DFT results

| Crystal | Symmetry | Theory | Remark | Mixing enthalpy with respect to C2/m GeAs and C2/m SnAs [meV atom⁻¹] |
|---|---|---|---|---|
| SnGeAs2 | Cm, no. 8 | HISS | doubtful: it includes the strain energy of another functional's geometry | 19.52 |